DFT results

clean TiN(100), surface Ti atom (bonded to H and 5 N; 0.1 Å above the adsorbate-free surface's top heavy atom) beside reacted HCl (split into Cl (on Ti) and H (on Ti)), adsorption density 0.86 nm⁻²
functional: r2SCAN ΔSCF on r2SCAN+rVV10 geometries
remark: its lab check passed, but had no case like this; its calibration, in a metal, may not carry over; other products may be lower
E_B(Ti 2p3/2) (E_F = 0, calibrated to one experimental line): 455.03 eV

metal-insulator-metal stack of monoclinic (010) ZrO2 with (001) TiN electrodes, Ti atom (bonded to 5 N at 2.07 to 2.20 Å and 1 O at 2.18 Å; in the electrode's outer plane) in a stack
functional: LAK ΔSCF on r2SCAN geometries
remark: atoms' shifts narrowly missed their lab check; one small model of the interface; the stack has a lower, rebuilt form; the stack's own moments are left out
E_B(Ti 2p3/2) relative to E_F, calibrated to one measured peak: 455.22 eV
Ti 2p chemical shift from the mean binding energy in the electrode interior: 0.23 eV

bare C54-TiSi2(001), surface Ti atom (bonded to H and 8 Si, and to C of the adsorbate; level with the adsorbate-free surface's top heavy atom) beside reacted Ta(NMe2)5 (split into C8H24N4Ta (on Si and Ti) and C2H6N (on Ti)), coverage 0.64 per nm²
functional: PBEsol ΔSCF on r2SCAN+rVV10 geometries
remark: its lab check passed, but had no case like this; the thin slab distorts; the surface is metastable, as it has a lower form; its calibration, in a metal, may not carry over; other products may be lower
E_B(Ti 2p3/2) (E_F = 0, calibrated to one experimental line): 453.74 eV

bare anatase TiO2(101), surface Ti atom (bonded to 5 O, and to O of the adsorbate; 0.6 Å below the adsorbate-free surface's top heavy atom) beside intact adsorbed MoO2Cl2, coverage 0.86 per nm²
functional: HSE06 ΔSCF on r2SCAN+rVV10 geometries
remark: its lab check passed, but had no case like this; partly dissociated, with a bond stretched by over 18%; its calibration, in a metal, may not carry over; less sure for a transition metal in a compound
Ti 2p3/2 XPS binding energy referred to the vacuum level of the surface before adsorption and calibrated to a single measured peak: 463.73 eV

clean RuAl(110), Ti atom (in I3Ti; bonded to 3 I, and to 2 Ru and 2 Al of the surface) of reacted TiI4 (split into I3Ti (on Al and Ru) and I (on Al and Ru)), adsorption density 1.00 nm⁻²
functional: r2SCAN ΔSCF on r2SCAN+rVV10 geometries
remark: its lab check passed, but had no case like this; its calibration, in a metal, may not carry over; other products may be lower; less sure for a transition metal in a compound
E_B(Ti 2p3/2) (E_F = 0, calibrated to one experimental line): 454.54 eV

bare Al(111), Ti atom (bonded to 4 Cl, and to 4 Al of the surface) of intact adsorbed TiCl4, coverage 0.91 per nm²
functional: RPBE ΔSCF on r2SCAN+rVV10 geometries
remark: its lab check passed, but had no case like this; its calibration, in a metal, may not carry over; less sure for a transition metal in a compound
E_B(Ti 2p3/2) (E_F = 0, calibrated to one experimental line): 454.77 eV

orthorhombic Hf0.5Zr0.5O2 between TiN(111) electrodes with 5.6 more O per nm², Ti atom (bonded to 6 N at 2.11 to 2.16 Å; 2.3 Å into the electrode from the electrode's outer plane that the polarization points towards) in a stack
functional: PBEsol ΔSCF on r2SCAN geometries
remark: atoms' shifts narrowly missed their lab check; one small model of the interface; the oxide has a head-to-head domain wall
E_B(Ti 2p3/2) relative to E_F, calibrated to one measured peak: 455.58 eV
Ti 2p chemical shift from the mean binding energy in the electrode interior: -0.01 eV
initial-state contribution to the Ti 2p core-level shift relative to the mean line inside the electrode: -0.01 eV
total minus initial-state Ti 2p core-level shift, both referenced to the mean line inside the electrode: 0.00 eV

amorphous HfO2 between TiN(001) electrodes, Ti atom (bonded to 1 O at 2.05 Å and 5 N at 2.08 to 2.12 Å; bonded to the added O; 2.1 Å into the electrode from the electrode's outer plane) at O on N's site (in the electrode's outer plane) in a stack
functional: LAK ΔSCF on r2SCAN geometries
remark: atoms' shifts narrowly missed their lab check; one small model of the interface; the stack has a lower, rebuilt form
E_B(Ti 2p3/2) relative to E_F, calibrated to one measured peak: 455.08 eV
Ti 2p BE shift vs. the mean BE inside the defect-free electrode: 0.02 eV

gaseous bis(cyclopentadienyl)dimethyltitanium (TiCp2Me2), Ti atom (bonded to 12 C), isolated, in vacuum
functional: PBEsol ΔSCF on r2SCAN+rVV10 geometries
remark: its calibration, in a metal, may not carry over; less sure for a transition metal in a compound
binding energy E_b of the titanium 2p3/2 level with respect to the vacuum level on a scale anchored to one measured peak: 460.99 eV

HfO2/SiO2 (both amorphous) between (001)-oriented TiN electrodes with O added at an areal density of 1.7 nm⁻², Ti atom (bonded to 4 N at 1.98 to 2.11 Å and 1 O at 2.22 Å; 3.4 Å from the defect's centre; in the electrode's outer plane against the amorphous HfO2) at Al on N's site (2.3 Å into the amorphous HfO2 from the electrode's outer plane) in a stack
functional: r2SCAN ΔSCF
remark: atoms' shifts narrowly missed their lab check; one small model of the interface; includes a wider rearrangement of the stack; atoms move off their sites
E_B(Ti 2p3/2) relative to E_F, calibrated to one measured peak: 454.95 eV
Ti 2p BE shift vs. the mean BE inside the defect-free electrode: -0.18 eV

TiN(001)/a-Al2O3/TiN(001) stack, Ti atom (bonded to 6 N at 2.09 to 2.12 Å; 4.2 Å into the electrode from the electrode's outer plane) in a stack
functional: r2SCAN ΔSCF
remark: atoms' shifts narrowly missed their lab check; one small model of the interface; the stack has a lower, rebuilt form
E_B(Ti 2p3/2) relative to E_F, calibrated to one measured peak: 455.18 eV
Ti 2p chemical shift from the mean binding energy in the electrode interior: 0.00 eV